Simulation summary

| formula | case | method | remark | Eb relative to 2 isolated F atoms (Eb > 0 if bound), EF at the valence band maximum of GaN [eV] |
|---|---|---|---|---|
| missing oxygen atom with 2 added fluorine atoms near the GaN(0001)/Al₂O₃ interface | 1.1 Å inside the a-Al₂O₃ layer, measured from interface 2 with the N-face (0001̄) of GaN | DFT-HSE06 | one site in one model; a nearby site is lower; a lower state of another sort isn't counted; a lower structure may be missing; not checked against measurements | 7.59 |